Computed values

Within PBEsol on HSE06 geometries, a Ca dopant on a Ga site (Ca_Ga) in GaN (gallium mononitride) (charge +1, spin 1, about Cs symmetry, nucleus: Ga with 4 N at 1.94 to 1.95 Å, 4.68 Å from the atom with the most spin, mean of 2 alike) (remark: the sign means little, as η is near 1) is found to have a ⁶⁹Ga nuclear quadrupole coupling eQV_zz/h of 2.43 MHz.